Simulation summary

Ga$_2$V$_2$Zr [I4/mmm] | DFT (r2SCAN) | plasma frequency: 3.71 eV | RMS Fermi velocity: 4.27 ×10⁵ m/s | ρλ: 16.0 ×10⁻¹⁶ Ω m² | smallest principal plasma frequency: 3.15 eV | plasma frequency along the direction where it is highest: 3.96 eV | product of resistivity and electron mean free path along the most favourable axis: 13.8 ×10⁻¹⁶ Ω m²
Cr$_2$FeCsO$_8$ [C2/m] | r²SCAN+U | volume: 17 Å3/atom
Cs(UO$_2$)$_2$(C$_2$O$_4$)$_2$(OH)·H$_2$O [P2$_1$/m] | r²SCAN+U | heat of formation: -2.0 eV per atom
OsTi$_3$Se$_8$ [C2/m] | r²SCAN+rVV10 | heat of formation: -1.0 eV per atom
Nb$_3$CoTe$_6$ [P6$_3$22] | hybrid DFT (HSE06) | computed band gap: 0.0 eV
Zr3Ni6Si2 [Im-3m] | DFT (r2SCAN) | magnetic moment per atom: 0.1 μ_B/atom
CdTlTeCl [P3m1] | r²SCAN shifted to the HSE06 gap with spin–orbit coupling | RI at 589 nm (polarization ⊥ c): 2.98 | index of refraction for c-polarized light (589 nm): 2.50
RhPuAsH [P4/nmm] | DFT (r2SCAN) | mean Bader basin volume V$_{Bader}$ of Pu: 19.4 Å^3 | mean Bader basin volume V$_{Bader}$ of Rh: 16.4 Å^3 | mean Bader basin volume V$_{Bader}$ of As: 18.3 Å^3 | mean Bader basin volume V$_{Bader}$ of H: 6.5 Å^3
RhTi$_2$Ge$_2$ [P4/mbm] | DFT (r2SCAN) | optical absorption per unit volume of a small spherical particle in water between 400 and 700 nm: 12 μm²/μm³ | optical absorption per unit volume of a small spherical particle in water between 700 and 1350 nm: 4.6 μm²/μm³
Ga$_3$Ti$_3$Sc [P6$_3$/m] | DFT (r2SCAN) | reflectance at 450 nm: 55 % | reflectance at 550 nm: 52 % | reflectance at 633 nm: 53 % | reflectance at 650 nm: 53 %
Ca2PtGa6 [P-3m1] | DFT (r2SCAN) (remark: metallic, and in good metals electrons carry most of the heat) | Pugh's ratio B/G: 2.59 | longitudinal wave speed c$_L$: 4.10 km/s | transverse elastic wave velocity v$_t$: 2.07 km/s | average acoustic velocity: 2.32 km/s | Debye temperature: 260 K | κ$_{min}$: 0.65 W/mK
YPd4 [Imma] | DFT (r2SCAN) | reflectance at 450 nm: 52 % | reflectance at 550 nm: 53 % | reflectance at 633 nm: 54 % | reflectance at 650 nm: 55 %